Formula, System, Functional, Remark, Arrhenius activation energy of the reaction from the adsorbed state (250 °C) [eV], Log10 of the rate constant of the reaction from the adsorbed state in s⁻¹ (250 °C), Log10 of the reverse rate constant in s⁻¹ (250 °C), Arrhenius activation energy of desorption of the gaseous product (250 °C) [eV], Log10 of the rate constant of desorption of the gaseous product in s⁻¹ (250 °C), Log10 of the reaction probability per collision (250 °C)
"methylated amorphous SiO2 (a model of SiOCH), with 2.8 Si-CH3 and 1.4 OH per nm²", "reaction O-H* + Ru(EtCp)2 → O-Ru(EtCp)* + EtCpH (Ru(EtCp)2 = bis(ethylcyclopentadienyl)ruthenium) at a full inhibitor layer of (dimethylamino)dimethyl(octyl)silane (bound by SiMe2(nOct)(NMe2) + H* → SiC10H23* + C2H7N; 0.7 per nm²), 1.45 nm² cell, gas at 10 Pa", transition-state theory on HSE06-D3(BJ)//r²SCAN+rVV10, not checked against measurements; one patch of a glass that a learned potential made; the slab may have a lower form; with estimated vibrations, 2.40, -10.0, 8.0, 1.39, 5.8, -24.4